DFT results

- amorphous oxide of Ga and Zn in the atomic ratio 1:5, O atom (neighbours Zn at 1.88 Å (which has 4 O), Zn at 1.95 Å (4 O), Zn at 1.97 Å (4 O), Zn at 2.34 Å (5 O)), defect-free, quenched sample 2, 1 eV broadening, energy scale calibrated to ZnO's measured peak: r2SCAN with half a core hole (remark: not checked against measurements; a learned potential made the glass) O K-edge σ_abs at peak 1 of 3 1.14 Mb, oxygen K-edge photoabsorption cross section at peak 2 of 3 1.20 Mb, oxygen K-edge X-ray absorption cross section at peak 3 of 3 0.52 Mb